Calculated properties

Task: estimate the optPBE-vdW result for an InPd₂(001) slab (space group Pnma) (16.5 Å thick film).
Answer: work function Φ 4.60 eV

Task: estimate the HSEsol result for a GaZnMg(11-20) slab (space group P-6m2) (8.7 Å thick film).
Answer: work function Φ 4.30 eV

Q: What does SCAN+rVV10 give for an InIrO₄(001) slab (space group P2/c) (10.6 Å thick film)?
A: The work function Φ is 5.99 eV.

Task: estimate the r²SCAN result for a (10-11) thin film of In₄PdPt₂ (ca. 7 Å thick, in the ordered crystal's own setting, outermost In sites occupied by Mg).
Answer: work function Φ 3.69 eV

Q: What does GGA-PBEsol give for Cl substituting for Se in a sheet of Mo2SSeTe2 (1 in 6) (remark: doubtful)?
A: The work function Φ is 3.91 eV.

Task: estimate the GGA-PBEsol result for the (001) surface of Zr2AuC (space group Cmcm) (9.3 Å film).
Answer: work function Φ 3.87 eV

Task: estimate the optB88-vdW result for a GeSi₈C(11-20) slab (space group R3m) (5.6 Å thick film).
Answer: work function Φ 4.98 eV

Q: What does HSE give for the (110) surface of HfFeRhAl (space group F-43m) (10.8 Å film) (remark: doubtful)?
A: The work function Φ is 4.28 eV.